formula & symmetry & theory & highest principal lattice thermal conductivity (LTC) at 300 K from an r2SCAN phonon BTE calculation [W m⁻¹ K⁻¹] \\
\hline
PdTeCl2 & P-1 & r2SCAN+rVV10 & 3.74 \\